ωB97M-V//ωB97X-D3(BJ) run on gaseous BCl(AsH3), name: (arsine)chloroboron (remark: the neutral has a lower form) finished: energy change of the cation on relaxation from the neutral geometry = -1.91 eV
ωB97M-V//ωB97X-D3(BJ) run on gaseous MoCp(CO)3, name: tricarbonyl(cyclopentadienyl)molybdenum (remark: spin-contaminated) finished: energy change of the cation on relaxation from the neutral geometry = -0.53 eV
ωB97M-V//ωB97X-D3(BJ) run on gaseous MgCpH, name: (cyclopentadienyl)hydridomagnesium finished: energy change of the cation on relaxation from the neutral geometry = -0.39 eV
ωB97M-V//ωB97X-D3(BJ) run on gaseous Ta(SiMe3)F4, name: tetrafluoro(trimethylsilyl)tantalum finished: change in cation energy upon geometry optimization from the neutral structure (cation rearranges) = -2.07 eV, E(anion//anion) − E(anion//neutral) = -0.70 eV
ωB97M-V//ωB97X-D3(BJ) run on gaseous Y(MeCp)3, name: tris(methylcyclopentadienyl)yttrium finished: energy change of the cation on relaxation from the neutral geometry = -0.16 eV
ωB97M-V//ωB97X-D3(BJ) run on gaseous Ge(vinyl)3, name: trivinylgermanium finished: energy change of the cation on relaxation from the neutral geometry = -0.80 eV, E(anion//anion) − E(anion//neutral) = -0.68 eV
ωB97M-V//ωB97X-D3(BJ) run on gaseous MoMeF, name: fluoro(methyl)molybdenum finished: energy change of the cation on relaxation from the neutral geometry = -0.11 eV
ωB97M-V//ωB97X-D3(BJ) run on gaseous triazole, name: 1,2,4-triazole finished: energy change of the cation on relaxation from the neutral geometry = -0.40 eV